DFT results

We ran r²SCAN+rVV10 on the (101̄0) face of trigonal CuI (copper(I) iodide) (P3̄m1) (outermost layer CuI, subsurface CuI) and found that its outer atoms move out from slab middle (Cu) is -1.23 Å and its outer atoms move out from slab middle (I) is 0.15 Å. When a monoclinic La₁₁O₂₄Y₅(110) slab (C2) (outermost layer LaO₂, subsurface Y₂O, from the bulk band edges) is calculated with r²SCAN, the ionization energy is 4.64 eV. We ran r²SCAN on a dilute Sn solute in lautite (CuAsS) (Pnma) (remark: it replaces As) and found that its heat of solution at saturation is 0.57 eV and its change of volume is 7.6 Å³ per solute atom. We ran r²SCAN with HSE06 band edges on an Al vacancy (VAl) in rhombohedral AlH₆K₂Li (R3̄m) (Wyckoff position 3b (0, 0, 0.5), chemical potentials fixed by the host's decomposition products) (remark: further charges may be stable) and found that its formation energy with Fermi level at valence band top (charge 0) is 4.08 eV. When interstitial Mg in MgZnSe2 (Cm) (in the growth that favours it most) is calculated with r²SCAN+rVV10 with HSE06 band edges (remark: further charges may be stable), the formation energy with Fermi level at valence band top (charge +2) is -1.52 eV. When the (111) surface of InOF (Fddd) (ending in half a plane of F over In, from the bulk band edges) is calculated with r²SCAN, the electron affinity is 6.42 eV. We ran r²SCAN+rVV10 with HSE06 band edges on a N vacancy (VN) in orthorhombic C₄H₇ClN₂Na₂O₄S (Imma) and found that its zero phonon line (electron capture at charge +1) is 2.64 eV, its relaxation energy (electron capture at charge +1) is 1.27 eV, its mean phonon energy (electron capture at charge +1) is 76 meV, its lower bound on the Huang Rhys factor (electron capture at charge +1) is 16.8, its classical barrier to nonradiative capture (electron capture at charge +1) is 0.37 eV and its emission peak if radiative (electron capture at charge +1) is 1.37 eV. When the (001) surface of Co2V2O5(SeO3)2 (P21/m) (ending in 2 O over Se, from the bulk band edges) is calculated with HSE, the electron affinity is 3.73 eV. When an O vacancy (VO) in monoclinic Nd(IO₃)₃ (neodymium iodate) (P2₁/c) (Wyckoff 4e, x = 0.33, y = 0.59, z = 0.88, equilibrated with the competing phases the compound would decompose into) is calculated with r²SCAN with HSE06 band edges (remark: further charges may be stable), the formation energy with Fermi level in mid gap is 1.57 eV. We ran DD-RSH-CAM on C on O's site in Sn3O4 (P42/mbc) (site 8h at 0.1 0.62 0) (remark: further charges may be stable) and found that its transition level above valence band (0/-1) is 1.02 eV, its transition level below conduction band (0/-1) is 1.89 eV, its transition level above valence band (-1/-2) is 1.59 eV and its transition level below conduction band (-1/-2) is 1.32 eV. We ran r²SCAN+rVV10 with HSE06 band edges on interstitial H in ZnBr2 (I41/acd) (in the growth that favours it most) and found that its formation energy with Fermi level in mid gap is 2.03 eV. When a rhombohedral BaH₂Ni₃O₁₀V₂(011̄5) slab (R3̄m) (outermost layer a half layer of Ni, subsurface 2 O and O, from the bulk band edges) is calculated with HSE, the ionization energy is 6.59 eV. We ran r²SCAN on a trigonal potassium hexafluorogermanate(0001) slab (outermost layer K, subsurface 3 F, from the bulk band edges) and found that its ionization energy is 8.36 eV. When an O vacancy (VO) in rhombohedral B₂BaO₇Sb₂ (R32) (3b site (0, 0, 0.5), under growth conditions most favorable to the defect) is calculated with r²SCAN with HSE06 band edges (remark: further charges may be stable), the formation energy with Fermi level in mid gap is 0.23 eV. We ran r²SCAN on a statistically disordered mixed crystal of SrCu₀.₂₅Ag₀.₇₅As (P6₃/mmc) and found that its mean nearest neighbour distances (Ag–As) is 2.62 Å and its mean nearest neighbour distances (Cu–As) is 2.47 Å. We ran r²SCAN with HSE06 band edges on Sn on Bi's site in BiCuOSe (P4/nmm) and found that its transition level above valence band (0/-1) is 0.00 eV and its transition level below conduction band (0/-1) is 1.13 eV.